* NiAs-type NiTe in P63/mmc, -1% uniaxial strain along [0001]: DFT (LDA) electronic density of states near the Fermi level (within about 0.2 eV) 0.597 states/eV per atom, ΔE vs. the undeformed cell 0.772 meV per atom, uniaxial tensile stress (negative in compression) -1.238 GPa
* InGa2NAs2 in No. 156: DFT-r2SCAN electronic density of states near the Fermi level (within about 0.2 eV) 0.113 states/eV per atom
* IrV3O6 in No. 160, +3% biaxial (0001) strain at constant perpendicular cell length: DFT-PBE electronic density of states near the Fermi level (within about 0.2 eV) 0.597 states/eV per atom, ΔE vs. the undeformed cell 29.98 meV per atom, half-trace of the in-plane stress tensor (compression negative) 7.323 GPa
* RuNiSi2 in No. 123, at p = 3 GPa: DFT-PBEsol electronic density of states near the Fermi level (within about 0.2 eV) 0.329 states/eV per atom, Fermi velocity averaged over the Fermi surface 4.863 10⁵ m/s